Crystal  Space group  System  Functional  Distance between C and its nearest neighbor Se in the +4 charge state [Å]  C off-site displacement, q = +4 [Å]  Distance between C and its nearest neighbor Se in the +2 charge state [Å]  C off-site displacement, q = +2 [Å]  Distance between C and its nearest neighbor Sb in the -2 charge state [Å]  C off-site displacement, q = -2 [Å]
orthorhombic Sb2Se3  Pnma  C-on-Se substitution (C(Se)), Wyckoff position 4c, coordinated by 3 Sb at an average distance of 2.87 Å  DD-RSH-CAM  1.82  3.22  1.80  0.48  2.10  0.69